Computed values

| Formula | Case | Theory | Remark | Onset of the O K-edge absorption (where the cross-section reaches 0.25 Mb) [eV] | Centroid of the O K-edge absorption (over 528 to 548 eV) [eV] | Peak energy of the O K-edge absorption (1st of 2 peaks) [eV] | Peak energy of the O K-edge absorption (2nd of 2 peaks) [eV] |
|---|---|---|---|---|---|---|---|
| amorphous form of InGaZnO4 | O atom (neighbours Ga at 1.81 Å (which has 4 O), Zn at 1.86 Å (3 O), Zn at 2.03 Å (4 O); 3.14 Å from the defect) at an O vacancy (charge 0; the missing O was bonded to 1 In, 1 Ga and 1 Zn; nearest metals In at 1.6 Å, Ga at 1.7 Å, Zn at 2.2 Å, Zn at 3.0 Å and Ga at 3.6 Å), 1 eV broadening, energy scale calibrated to ZnO's measured peak | r²SCAN with a full core hole | such values missed their lab check; a learned potential made the glass | 531.86 | 538.73 | 534.6 | 545.4 |